DFT results

Ga8P7As (R3), neutral Ga monovacancy (site 4 of 4), pure-element reservoirs, 32-atom supercell by r2SCAN+SOC (remark: doubtful: it includes the strain energy of another functional's geometry) => formation energy 3.1 eV
Ba5Ge2Bi (I4/mcm), neutral Ge monovacancy, pure-element reservoirs, 32-atom supercell by PET-OMat-S (machine-learned potential) => formation energy 1.8 eV
Sn5S4Se6 (P3m1), neutral S monovacancy (site 4 of 4), pure-element reservoirs, 45-atom supercell by r2SCAN+D3(BJ) => formation energy 1.7 eV
Sc2LaNO2 (P-3m1), neutral La monovacancy, pure-element reservoirs, 54-atom supercell by r2SCAN+SOC (remark: doubtful: it includes the strain energy of another functional's geometry) => formation energy 1.0 eV
Ni3Pt2Co3 (P-4m2), neutral Pt antisite on the Ni site (next to 4 Co, 4 Ni and 4 Pt), pure-element reservoirs, 32-atom supercell by r2SCAN+rVV10 (remark: doubtful: it includes the strain energy of another functional's geometry) => formation energy -0.1 eV
MgCdTe2 (C2/m), neutral Cd-on-Te antisite (next to 4 Cd and 2 Mg), 48-atom cell, from the pure elements by DFT (PBEsol) => formation energy 1.0 eV
Al4CuRu3 (P4/mmm), neutral Ru monovacancy (site 1 of 3), pure-element reservoirs, 32-atom supercell by DFT (r2SCAN) => formation energy 1.5 eV
Cd3PbSSe3 (Pmm2), neutral Se antisite on the Pb site, pure-element reservoirs, 32-atom supercell by DFT (LDA) (remark: doubtful: it includes the strain energy of another functional's geometry) => formation energy 1.4 eV
Ga2CuInO4 (C2/m), neutral Cu monovacancy, pure-element reservoirs, 32-atom supercell by hybrid DFT (HSE06) (remark: doubtful: it includes the strain energy of another functional's geometry) => formation energy 0.4 eV
Ge4SSe3 (Pc), neutral Ge monovacancy (site 2 of 4), pure-element reservoirs, 32-atom supercell by optB86b-vdW (remark: doubtful: it includes the strain energy of another functional's geometry) => formation energy 1.4 eV
CdYCsBr6 (P312), neutral interstitial Br, pure-element reservoirs, 27-atom supercell by hybrid DFT (HSE06) (remark: doubtful: it includes the strain energy of another functional's geometry) => formation energy 0.8 eV
Co2NiCuAl4 (P4/mmm), neutral Ni-on-Cu antisite, 32-atom cell, from the pure elements by N12 (remark: doubtful: it includes the strain energy of another functional's geometry) => formation energy -1.0 eV